First-principles data

Compound & Space group & Case & Functional & Remark & Result \\
\hline
hexagonal TaN & P-6m2 & Re_{i} diffusion & DFT (r2SCAN) & - & Bader charge of Re in the lowest-energy configuration -0.24 e; magnetic moment of Re in the lowest-energy state 0 Bohr magnetons; defect relaxation volume in the ground state 26.1 Å³; shortest Re–N interatomic distance in the most stable configuration 1.84 Å; shortest Re–Ta interatomic distance in the most stable configuration 2.36 Å \\
orthorhombic Mo2C & Pbcn & rhenium diffusing by the vacancy mechanism, replacing molybdenum, paired with a molybdenum vacancy, with a < c < b & DFT (r2SCAN) & - & Bader charge of Re in the lowest-energy configuration 0.38 e; magnetic moment of Re in the lowest-energy state 0 Bohr magnetons; defect relaxation volume in the ground state -5.5 Å³; shortest Re–C interatomic distance in the most stable configuration 2.05 Å \\
hexagonal NbSi2 & P6_222 & Re_{i} diffusion & DFT (r2SCAN) & - & Bader charge of Re in the lowest-energy configuration -2.30 e; magnetic moment of Re in the lowest-energy state 0 Bohr magnetons; defect relaxation volume in the ground state 24.2 Å³; shortest Re–Si interatomic distance in the most stable configuration 2.25 Å; shortest Re–Nb interatomic distance in the most stable configuration 2.62 Å \\
Re_Ru substitutional defect in amorphous Ru80P20 & - & site-averaged & DFT (r2SCAN) & a learned potential made the glass & Bader charge on the Re atom 0.41 e; Bader volume of Re 14.6 Å³; magnetic moment of Re 0 Bohr magnetons; nearest-neighbour distance from Re 2.46 Å \\
cubic NbC & Fm-3m & rhenium diffusing by the vacancy mechanism, Nb-site substitutional–vacancy pair, vacancy also on the Nb site & DFT (r2SCAN) & - & Bader charge on Re at the saddle point 1.09 e; local magnetic moment on Re in the transition state 0 Bohr magnetons; defect relaxation volume in the saddle-point configuration 3.4 Å³; closest Re-C contact in the saddle-point configuration 2.00 Å \\
hexagonal TaB2 & P6/mmm & rhenium diffusing by the vacancy mechanism, Ta-site substitutional–vacancy pair, vacancy also on the Ta site & DFT (r2SCAN) & - & Bader charge of Re in the lowest-energy configuration 0.52 e; magnetic moment of Re in the lowest-energy state 0 Bohr magnetons; defect relaxation volume in the ground state -5.2 Å³; shortest Re–B interatomic distance in the most stable configuration 2.28 Å \\
Re_Ta substitutional defect in amorphous Ta50C25N25 & - & site-averaged & DFT (r2SCAN) & a learned potential made the glass & Bader charge on the Re atom 0.40 e; Bader volume of Re 16.6 Å³; magnetic moment of Re 0 Bohr magnetons; nearest-neighbour distance from Re 2.03 Å \\